{"compound": "a shorted capacitor of polar (Pca21) ZrO2 (001) between Mo(110) electrodes", "system": "8 cation planes thick, bcc Mo strained to fit the film, abrupt single-domain model, polarization counted from cubic fluorite, with 1/2 N added for each outermost cation at its top interface, polarized toward the top interface", "method": "r2SCAN+rVV10", "remark": "not checked against measurements; includes any change in the interface's reconstruction", "energy change from the stoichiometric interface (relative to N2 at 0 K, uncorrected) [eV per N added]": -1.98}
{"compound": "a shorted capacitor of wurtzite Al0.67Sc0.33N (0001) between W(110) electrodes", "system": "8 cation planes thick, ordered alloy with zigzag chains of the rarer cation, bcc W strained to fit the film, abrupt single-domain model, with 1/3 N added for each outermost cation at its top interface, polarized away from the top interface", "method": "RPBE on r2SCAN+rVV10 geometries", "remark": "not checked against measurements; includes any change in the interface's reconstruction", "energy change from the stoichiometric interface (relative to N2 at 0 K, uncorrected) [eV per N added]": -0.11}